compound; symmetry; theory; relative energy (rocksalt phase = 0) [meV/atom]
cubic KAt; F-43m, #216; MS-B86bl; 62.65